Simulation summary

Q: What does PBEsol on r2SCAN geometries give for the hexagonal stacking inclusion, four layers thick, on (111) in AlSb (F4̄3m) (for the two interfaces together)?
A: The step in an electron's potential energy across the fault (going towards the cation face) is 0.017 eV.

Q: What does rev-vdW-DF2 give for the reaction Ru(acac)* → Ru(CH3C(O)CHC(CH2)O)* + H* on Ru(10-15) (acac: acetylacetonate)?
A: The C-H distance in the transition state (breaking bond) is 1.43 Å, the magnitude of the transition state's imaginary frequency (rigid slab) is 843 cm-1, the net Bader charge on the adsorbate in the transition state is -0.79 e and the zero-point correction to the forward barrier is -0.15 eV.

Q: What does HISS give for an O vacancy with added H and F near the interface of amorphous HfO2 on amorphous In3GaZn2O8 (0.1 Å into the amorphous HfO2 from interface 1) (remark: one site in one model; a lower structure may be missing; not checked against measurements)?
A: The passivation reaction energy (negative if exothermic) exchanging atoms with H2 molecules and F2 molecules (Fermi level at mid-gap of amorphous In3GaZn2O8) is -4.43 eV and the passivation reaction energy (negative if exothermic) from HF (Fermi level at mid-gap of amorphous In3GaZn2O8) is -1.39 eV.

Task: estimate the r2SCAN+rVV10//rev-vdW-DF2 result for the SiCl₃N(CH₃)₂ adsorbate on the Si termination of hexagonal MoSi₂(101̄1) (remark: the same calculation in rev-vdW-DF2 missed its lab check on binding energies).
Answer: harmonic free energy of adsorption at 10 Pa (200 °C) 0.67 eV, harmonic free energy of adsorption at 10 Pa (300 °C) 0.93 eV and harmonic free energy of adsorption at 10 Pa (400 °C) 1.19 eV

Task: estimate the r2SCAN+rVV10//rev-vdW-DF2 result for H-H bond scission in adsorbed H₂ to give 2 H* on Rh(111) precovered by 13.9 H nm⁻² (slab area 1.01 × 10⁻¹⁴ cm² per cell) (remark: not checked against measurements; the slab's lower magnetic state isn't used).
Answer: reaction energy (each species adsorbed separately) -0.81 eV

Q: What does HSE06 on r2SCAN geometries give for shear displacement of 1/3[1̄21̄0] across the (101̄0) slip plane in CdS (P6₃mc) (short-spacing cut, adjacent atomic layers separated by 1.20 Å) (remark: not checked against measurements)?
A: The unstable stacking fault energy (also relaxed sideways) is 853 mJ/m².

Task: estimate the HSE06 ΔSCF on r2SCAN geometries result for an O atom (neighbours In at 2.08 Å (which has 5 O), In at 2.21 Å (6 O), In at 2.28 Å (6 O), In at 2.61 Å (5 O); 3.07 Å from the defect) at an O vacancy holding one H (charge +1; as H on metal; the missing O was bonded to 3 In; nearest metals In at 2.1 Å, In at 2.3 Å, In at 2.5 Å, In at 3.1 Å and In at 3.2 Å) in amorphous In-Zn oxide (In:Zn = 5:1) (remark: not checked against measurements; a learned potential made the glass; without the cell's charged background, about 0.2 eV higher per unit of positive charge).
Answer: core-level O 1s binding-energy shift (relative to its element's mean in the defect-free film) -0.23 eV

Task: estimate the LAK with a full core hole on r2SCAN geometries result for an O atom (neighbours In at 2.10 Å (which has 5 O), In at 2.12 Å (6 O), In at 2.12 Å (5 O); 2.23 Å from the defect) at an O vacancy (charge +2; the missing O was bonded to 3 In; nearest metals In at 2.2 Å, In at 2.2 Å, In at 2.7 Å, In at 3.4 Å and In at 3.6 Å) in amorphous multicomponent oxide with In, Ga and Zn cations in a mole ratio of 3:1:1 (broadened by 1 eV, energy scale aligned to the experimental peak of ZnO) (remark: not checked against measurements; a learned potential made the glass; includes a lasting rearrangement of the glass).
Answer: peak cross-section of the O K-edge absorption (1st of 2 peaks) 1.26 Mb and peak cross-section of the O K-edge absorption (2nd of 2 peaks) 0.52 Mb

Task: estimate the ωB97X-D3(BJ) result for gaseous SiCl3(OPh) (name: trichloro(phenoxy)silane).
Answer: largest Cl-Si-O angle 111 degrees

Task: estimate the r2SCAN+SOC + Boltzmann transport with a constant mean free path result for LuNiGa₄ (Cmcm) (r2SCAN-optimized geometry with lattice parameters a < c < b) (remark: not checked against measurements).
Answer: transverse orbital magnetoresistance Δρ/ρ (averaged over three axes, with field times mean free path at 100 T nm) 3.1 %, transverse orbital magnetoresistance Δρ/ρ (averaged over three axes, with field times mean free path at 1000 T nm) 59 %, longitudinal orbital magnetoresistance Δρ/ρ (averaged over three axes, with field times mean free path at 100 T nm) 1.5 % and longitudinal orbital magnetoresistance Δρ/ρ (averaged over three axes, with field times mean free path at 1000 T nm) 24 %

Q: What does optB88-vdW//rev-vdW-DF2 give for WOCl₄ adsorbed on the W(110) surface (remark: the same calculation in rev-vdW-DF2 missed its lab check; some starts fell apart, so it may be short-lived)?
A: The adsorption energy (negative if bound) is -4.64 eV and the formation energy (against W(s), HCl(g), H2O(g) and H2(g)) is -6.36 eV.

Q: What does RPBE//r2SCAN+rVV10 give for the reaction N-H* + HfCl4 → N-HfCl3* + HCl on θ-TaN(0001), with a full layer of NH in the places of the next N (0.89 nm² cell) (remark: not checked against measurements; its electronic state is in doubt)?
A: The reaction energy (from the separated reactants to the adsorbed products) is 0.25 eV, the reaction energy (from the separated reactants to the separated products) is 0.28 eV and the desorption energy of the gaseous product is 0.03 eV.